First-principles data

hybrid DFT (HSE06) predicts that TaCr5 (#65) has a calculated VBM–CBM gap of 0.00 eV. r2SCAN+SOC predicts that the (100) Nb3WMo2 surface (#65) (6.8 Å film) (remark: doubtful: the cells may differ in a second way, such as a distortion that only some of them made, so their differences needn't come from the stated change) has an E_vac − EF of 4.66 eV. DFT (r2SCAN) predicts that Y substituting for In in Ti3InN (Pm-3m) (1 in 8) has a substitution energy of 2.06 eV. HISS+SOC predicts that the (10-10) surface of FrSnAs (P63mc) (14.6 Å film) (remark: doubtful) has an E_vac − EF of 2.87 eV. DFT (PBEsol) predicts that a Cd substitutional on Pd (next to 7 Ga, 1 Hf and 6 Pd) in HfPd3Ga2 (#164) (1 in 18) has a DOS within ~0.4 eV of EF of 0.456 states/eV per atom. DFT (r2SCAN) predicts that the (010) surface of Rb2ZnGe (Cmcm) (15.7 Å film) has a surface energy σ of 0.45 J/m^2. hybrid DFT (HSE06) gives a neutral Y antisite on the Al site in YAlSn2 (#123) (32-atom cell) a DOS within ~0.4 eV of EF of 0.397 states/eV per atom. DFT (r2SCAN) gives a neutral In vacancy (site 3 of 7) in In7GaPAs7 (P1) (32-atom cell) a calculated gap between the highest occupied and lowest unoccupied levels of 0.000 eV. DFT (r2SCAN) gives Sc5PAs4 (Immm) a mass density of 4.556 g cm⁻³, an average nearest-neighbor distance of 2.712 angstrom, a lattice constant a of 3.851 angstrom, a unit-cell parameter b of 5.452 angstrom, a c of 19.29 angstrom and an average distance d_avg from As to the 6 nearest atoms of 2.733 angstrom. optB86b-vdW gives a neutral B interstitial defect in TaSnSe2 (#194) (32-atom cell) (remark: doubtful: the cells may differ in a second way, such as a distortion that only some of them made, so their differences needn't come from the stated change) a DOS within ~0.4 eV of EF of 0.254 states/eV per atom. hybrid DFT (HSE06) gives the (110) ScAlN2 surface (#129) (10.8 Å film) an average nearest-neighbor distance of 2.012 angstrom, a geometric slab thickness excluding atomic radii of 8.778 angstrom and a shortest interatomic distance of 1.897 angstrom. hybrid DFT (HSE06) predicts that CdS (#160) has a formation energy per atom of -0.79 eV per atom. Experimentally, CdS (greenockite, P63mc) has a formation enthalpy of -161.9 kJ/mol (298.15 K). hybrid DFT (HSE06) predicts that a Se substitutional on P in MgPt5P (#123) (1 in 4) has a DOS within ~0.4 eV of EF of 0.271 states/eV per atom. SOGGA gives a neutral native Se interstitial in Sc4CSe3 (#65) (32-atom cell, from the pure elements) (remark: doubtful: it includes the strain energy of another functional's geometry) a defect formation enthalpy ΔHf of 1.26 eV. DFT (PBEsol) predicts that Fe5Al2 (#166) has a magnetization M of 1.42 Bohr magnetons per atom. hybrid DFT (HSE06) predicts that a neutral vacant Ta site in TaAl (#194) (36-atom cell) has a DOS within ~0.4 eV of EF of 0.422 states/eV per atom.